| Formula | Symmetry | Theory | Result |
|---|---|---|---|
| Cd₃AgCa₂As₄ | P6̄m2 | r2SCAN | net magnetic moment 0.00 μB/atom |
| Zn₃Li₂K₂S₅ | I4̄ | r2SCAN | bulk modulus 26 GPa |
| Mn₈Ca₆Na₂H₃Si₁₅BO₄₅ | P1 | r2SCAN+U | formation energy -2.81 eV/atom |
| Sc2B3C | P6/mmm | r2SCAN | shear modulus 221 GPa; Young's modulus 494 GPa |
| HfSc₂MgTe₆ | P3̄1c | r2SCAN+rVV10 | net magnetic moment 0.00 μB/atom |
| V3(PO4)2 | P21/c | HSE06 | formation energy -2.52 eV/atom |
| Au₂Mo₃N₂ | P6₃/mmc | r2SCAN, quasi-harmonic to first order | thermal expansion along c at 300 K by r2SCAN 9.5 10⁻⁶/K |
| Mg2ScAlO5 | Cmcm | r2SCAN | net magnetic moment 0.00 μB/atom |